Calculated properties

| crystal | space group | theory | result |
|---|---|---|---|
| As2 Ba2 Cd1 | Cmc21 | a fit to the RPA's screening (on r2SCAN's bands) | reciprocal screening length 1.17 Å⁻¹ |
| Cu4ZnP10 | R3m | r2SCAN | formation energy -0.1 eV atom⁻¹ |
| Pt15 Si8 Zn1 | I-4m2 | r2SCAN | formation energy -0.7 eV atom⁻¹ |
| Bi2 La1 Mg2 | P-3m1 | r2SCAN+rVV10 | average volume per atom 30 Å3/atom |